r2SCAN+D3(BJ) predicts that a neutral Se vacancy (next to 2 Hf and 1 Zr) in HfZr2TaSe8 (P2/m) (24-atom cell) has an electronic density of states near the Fermi level (within about 0.4 eV) of 0.458 states/eV per atom.

PBEsol gives CoAlGe (P4/nmm, No. 129) an electronic density of states near the Fermi level (within about 0.4 eV) of 0.622 states/eV per atom.

r2SCAN predicts that HfTiNi2Cu2Ga2 (P-4m2, No. 115) has an electronic density of states near the Fermi level (within about 0.4 eV) of 0.420 states/eV per atom.

r2SCAN+SOC gives Se substituting for O in LuCu6O8 (I4/mmm) (1 in 16) an electronic density of states near the Fermi level (within about 0.4 eV) of 0.423 states/eV per atom.